{"formula": "Ba2Ag", "case": "slab cut parallel to the (100) plane, about 12 Å thick, with Zn for the outermost Ag", "xc": "r2SCAN meta-GGA", "average DOS within approximately ±0.2 eV of the Fermi level [states/eV per atom]": 1.107}
{"formula": "WSeTe", "sg": "C2/m, No. 12", "xc": "r2SCAN+D3(BJ)", "average DOS within approximately ±0.2 eV of the Fermi level [states/eV per atom]": 0.223}
{"formula": "TaWAu", "case": "slab cut parallel to the (100) plane, about 8 Å thick, with Ag for the outermost Au", "xc": "GGA-PBEsol", "average DOS within approximately ±0.2 eV of the Fermi level [states/eV per atom]": 0.765}
{"formula": "PtAl", "case": "slab cut parallel to the (110) plane, about 9 Å thick, with Ga for the outermost Al", "xc": "GGA-PBEsol", "average DOS within approximately ±0.2 eV of the Fermi level [states/eV per atom]": 0.441}
{"formula": "ScAu2Al (110) surface", "sg": "Fm-3m, No. 225", "case": "6.9 Å film", "xc": "r2SCAN meta-GGA", "remark": "doubtful", "average DOS within approximately ±0.2 eV of the Fermi level [states/eV per atom]": 0.493}
{"formula": "Fe4Ni5", "sg": "Immm", "case": "(010) surface, 13.2 Å film", "xc": "r2SCAN meta-GGA", "average DOS within approximately ±0.2 eV of the Fermi level [states/eV per atom]": 0.762, "spin polarisation near the Fermi level [%]": -59.38, "maximum local spin moment [Bohr magnetons]": 3.164}
{"formula": "Pd2In (001) surface", "sg": "Pnma, No. 62", "case": "12.4 Å film", "xc": "r2SCAN+rVV10", "average DOS within approximately ±0.2 eV of the Fermi level [states/eV per atom]": 0.342}
{"formula": "Nb3Au2 (110) surface", "sg": "I4/mmm, No. 139", "case": "4.8 Å film", "xc": "r2SCAN+SOC", "average DOS within approximately ±0.2 eV of the Fermi level [states/eV per atom]": 0.769}
{"formula": "In3Sn (111) surface", "sg": "Pm-3m, No. 221", "case": "10.8 Å film", "xc": "HSE06 hybrid DFT", "remark": "doubtful", "average DOS within approximately ±0.2 eV of the Fermi level [states/eV per atom]": 0.455}
{"formula": "AuCu2Sn4", "case": "(0001) film, about 9 Å thick (on the ordered crystal's own axes)", "xc": "GGA-PBEsol", "average DOS within approximately ±0.2 eV of the Fermi level [states/eV per atom]": 0.490}
{"formula": "Ta4ZnGaC2", "sg": "P-6m2", "case": "(11-20) surface, 6.2 Å film", "xc": "r2SCAN meta-GGA", "average DOS within approximately ±0.2 eV of the Fermi level [states/eV per atom]": 0.573}
{"formula": "RhPd2In6 (10-10) surface", "sg": "P-3m1, No. 164", "case": "7.8 Å film", "xc": "HSE06 hybrid DFT", "remark": "doubtful", "average DOS within approximately ±0.2 eV of the Fermi level [states/eV per atom]": 0.396}